The ligand transfer F* + BCl3 → Cl* + BFCl2, which hands Cl to a top In atom (originally bonded to 6 F) on InF3(01-12) (1.17 nm² cell) was studied in transition-state theory on HSE06-D3(BJ)//r2SCAN+rVV10 (remark: r2SCAN+rVV10 missed its lab check on barriers; a lower path may exist; the saddle may be that of another motion), where its log10(rate/s⁻¹) per free site, from the gas at 1 Torr and 250 °C equals 4.4, its log10(rate/s⁻¹) per free site, from the gas at 1 Torr and 350 °C equals 4.0, its log10 of the rate coefficient in s⁻¹ for crossing the activation barrier from the adsorbed state, 150 °C equals 11.1, its log10 of the rate coefficient in s⁻¹ for crossing the activation barrier from the adsorbed state, 250 °C equals 11.5 and its log10 of the rate coefficient in s⁻¹ for crossing the activation barrier from the adsorbed state, 350 °C equals 11.8.

Within PBEsol on r2SCAN+rVV10 geometries, an unsupported 8-cation-layer (111) slab cleaved from ferroelectric o-Hf₀.₅Zr₀.₅O₂ (Pca21) (polarization along the c axis, alternating Hf/Zr layers, bare surfaces) (remark: not checked against measurements; includes the effect of the field from its faces' net charge) is found to have a slab energy in excess of the bulk crystal divided by the total area of both surfaces of 1.439 J m-2 and a ΔE_tot w.r.t. the bulk P21/c phase of 310.0 meV per cation.

Within B2GP-PLYP-D3(BJ)//ωB97X-D3(BJ), the gas-phase dissociative electron attachment e⁻ + Zn(NEtMe) → Zn + NEtMe⁻ (remark: not checked against measurements) is found to have a 0 K thermochemical limit for the reaction of -0.13 eV.

Within r2SCAN+rVV10, (cyclopentadienyl)tris(dimethylamido)hafnium adsorbed on a full inhibitor layer of butylphosphonic acid (bound by BuPO3H2 → PC4H10O3* + ½ H2; 5.7 per nm²), less one molecule per cell, on bare ruthenium(0001) (1.57 nm² periodic slab model) (remark: the reference layer relaxed to a lower form) is found to have a min. d(H···H) between adsorbate and inhibitor of 2.07 angstrom, a z-position of the precursor Hf relative to the top heavy atom of the undisturbed layer of 2.7 angstrom and a Bader net charge of the adsorbate of 0.02 e.

Within rev-vdW-DF2, the reaction Al(CH3)F* → AlF* + CH3* on Mo(111) (remark: this method missed its lab check) is found to have an activation barrier relative to the adsorbed reactant of 0.49 eV.

Within r2SCAN, a Zn atom (with a share of the trapped electrons; neighbours O at 1.98, 2.06, 2.09 and 2.22 Å; nearest metal In at 2.55 Å; 2.3 Å from the defect) at an O vacancy holding one H (charge -1; as H on metal; the missing O was bonded to 2 In, 1 Ga and 1 Zn; nearest metals Ga at 2.0 Å, In at 2.2 Å, In at 2.2 Å, Zn at 2.3 Å and In at 3.4 Å) in amorphous 5:1:3 indium-gallium-zinc oxide (remark: not checked against measurements; a learned potential made the glass; it may ionize in a larger cell; metals trap two of the electrons, and in HSE06 such forms are almost never as stable as charge +1; without the cell's charged background, about 0.2 eV higher per unit of positive charge; with the core hole its sign may differ) is found to have a ΔE_B(Zn 1s, initial state) with respect to the pristine-film Zn average of 0.11 eV and a Zn 1s binding energy shift in the initial-state approximation, relative to the same atom without the defect of 0.08 eV.

Within ωB97M-V//ωB97X-D3(BJ), AsH⁻ → H⁻ + As (gas phase) (remark: not checked against measurements) is found to have a ΔE_diss(0 K) of 3.06 eV.

An O atom (bonded to 2 Ga and 2 Zn; 2.25 Å from the defect) at interstitial H (charge -1; as a hydroxyl; nearest metals Ga at 2.6 Å, In at 2.7 Å, In at 2.7 Å, In at 2.9 Å and Zn at 3.0 Å) in amorphous InGaZnO₄ with a low mass density of 5.24 g cm⁻³ was studied in r2SCAN (remark: not checked against measurements; a learned potential made the glass; metals trap two of the electrons, and in HSE06 such forms are almost never as stable as charge +1; includes a lasting rearrangement of the glass; without the cell's charged background, about 0.2 eV higher per unit of positive charge; with the core hole its sign may differ), where its ΔE_B(O 1s, initial state) with respect to the pristine-film O average equals 0.63 eV and its O 1s binding energy shift in the initial-state approximation, relative to the same atom without the defect equals 0.00 eV.

The reaction [C4H9O3P]H* + HfCp(NMe2)3 → [C4H9O3P]Hf(C5H5)(NMe2)2* + HNMe2 (HfCp(NMe2)3 = (cyclopentadienyl)tris(dimethylamido)hafnium) at a full inhibitor layer of butylphosphonic acid (bound by BuPO3H2 → PC4H10O3* + ½ H2; 5.4 per nm²), less one molecule per cell, on bare copper(111) (1.48 nm² surface unit cell, gas-phase pressure of 10 Pa) was studied in transition-state theory on optB88-vdW//r2SCAN+rVV10 (remark: not checked against measurements; from a constrained structure, not a true saddle; the reference layer relaxed to a lower form; the separated products may be too high; with estimated vibrations), where its lg(r_net / s⁻¹) per site, competing pathways excluded, T = 150 °C equals -15.1, its lg(r_net / s⁻¹) per site, competing pathways excluded, T = 250 °C equals -12.7 and its lg(r_net / s⁻¹) per site, competing pathways excluded, T = 350 °C equals -11.0.

Within transition-state theory on optB88-vdW//r2SCAN+rVV10, the reaction [C4H9S]* + W(CO)6 → [C4H9S]W(CO)5* + CO at a full inhibitor layer of butanethiol (bound by BuSH → C4H9S* + ½ H2; 5.6 per nm²) on clean (100) surface of TiN (1.78 nm² surface unit cell, gas-phase pressure of 10 Pa) (remark: not checked against measurements; from a constrained structure, not a true saddle; its electronic state is in doubt; the final products' energy is unknown; the reference layer relaxed to a lower form; with estimated vibrations) is found to have a lg(r_net / s⁻¹) per site, competing pathways excluded, T = 150 °C of -59.6, a lg(r_net / s⁻¹) per site, competing pathways excluded, T = 250 °C of -48.6 and a lg(r_net / s⁻¹) per site, competing pathways excluded, T = 350 °C of -41.1.

Within harmonic transition-state theory on rev-vdW-DF2, CH₃CH(CH₃)NC* → CH₃CH(CH₂)NC* + H* on Ni(111) (remark: this method missed its lab check on barriers) is found to have a log10 of the forward rate constant in s⁻¹ at 200 °C of 4.0, a log10 of the forward rate constant in s⁻¹ at 300 °C of 5.4, a log10 of the forward rate constant in s⁻¹ at 400 °C of 6.5 and a log10 of the backward rate constant in site⁻¹ s⁻¹ at 300 °C and unit coverages of 8.5.

Al(CH₃)₂Cl on Al-terminated Al₃Ti(110) was studied in detailed balance with unit sticking on rev-vdW-DF2 (remark: this method missed its lab check on binding energies; an adsorbate has partly split; some starts fell apart, so it may be short-lived), where its base-10 logarithm of the desorption rate constant in s⁻¹ at 200 °C equals 6.6, its base-10 logarithm of the desorption rate constant in s⁻¹ at 300 °C equals 8.4 and its base-10 logarithm of the desorption rate constant in s⁻¹ at 400 °C equals 9.6.